MgPd$_{2}$As (201) (Pnma)
functional: DFT-r2SCAN
work function: 4.6 eV

TaNb$_{2}$O$_{6}$ (101) (P$\bar{4}$2$_{1}$m)
functional: DFT-r2SCAN
work function: 4.5 eV

Hf2TiAl (I4/mmm), (100) surface
functional: DFT-r2SCAN
work function: 3.9 eV

Sr$_{3}$NiCu$_{3}$ (100) (C2/m), non-spin-polarized
functional: DFT-r2SCAN
work function: 2.6 eV